Simulation summary

Crystal  Symmetry  Case  Functional  Calculated band gap [eV]
C18H10F6  P-1  at 6 GPa  DFT-r2SCAN  1.1